Calculated properties

r2SCAN gives MgCu7S5Se3 in P3m1, No. 156 (biaxially strained by +1.5% in the (0001) plane, cell otherwise fixed) a mean density of states in a window of roughly ±0.4 eV centred on E_F of 0.786 states/eV per atom, an energy difference ΔE with respect to the unstrained lattice of 4.028 meV/atom and a direction-averaged in-plane stress σ_ip (positive for tension) of 2.399 GPa.

Measurements on unstrained CrN (phase not stated) find an ordered moment of 2.4 μB (for Cr, 77 K). TASK predicts that chromium nitride in I4/mmm, No. 139 (-3% uniaxial strain parallel to [100]) has a mean density of states in a window of roughly ±0.4 eV centred on E_F of 0.287 states/eV per atom and a maximum site-projected spin moment of 2.762 μB.

HSE06 predicts that MgAgHg2Te4 in Ama2, No. 40 has a mean density of states in a window of roughly ±0.4 eV centred on E_F of 0.417 states/eV per atom.

LDA predicts that Pt12CoNi2 in I4/m has a mean density of states in a window of roughly ±0.4 eV centred on E_F of 1.510 states/eV per atom, a spin polarization near E_F of -17.20 % and a maximum site-projected spin moment of 1.864 μB.

TASK gives Ta2Re2STe7 in P3m1, No. 156 a mean density of states in a window of roughly ±0.4 eV centred on E_F of 0.335 states/eV per atom and a maximum site-projected spin moment of 1.110 μB.

r2SCAN predicts that TaNb5Mo6 in Immm, No. 71 (biaxial ε_∥ = +3%, (100) plane) has a mean density of states in a window of roughly ±0.4 eV centred on E_F of 0.706 states/eV per atom, an energy difference ΔE with respect to the unstrained lattice of 25.70 meV/atom and a direction-averaged in-plane stress σ_ip (positive for tension) of 8.201 GPa.

r2SCAN gives C10Br22 in P-1, No. 2 a mean density of states in a window of roughly ±0.4 eV centred on E_F of 0.160 states/eV per atom.

OFR2 gives Cr2O in Pbcn a mean density of states in a window of roughly ±0.4 eV centred on E_F of 0.947 states/eV per atom.

r2SCAN gives Sn3Si5C6Ge2 in P3m1 (+1.6% biaxial strain in the (0001) plane, other dimensions held) a mean density of states in a window of roughly ±0.4 eV centred on E_F of 0.100 states/eV per atom.

mBEEF predicts that Ag3TeSe4 in Imma has a mean density of states in a window of roughly ±0.4 eV centred on E_F of 0.453 states/eV per atom.

r2SCAN predicts that V3WNi3Si5 in R3m, No. 160 has a mean density of states in a window of roughly ±0.4 eV centred on E_F of 0.506 states/eV per atom, a spin polarization near E_F of 15.98 % and a maximum site-projected spin moment of 0.900 μB.

r2SCAN+D4 predicts that In4SiS3 in Cmmm has a mean density of states in a window of roughly ±0.4 eV centred on E_F of 0.278 states/eV per atom and a relative energy E_rel (reference: I4/mmm ordering) of 33.87 meV/atom.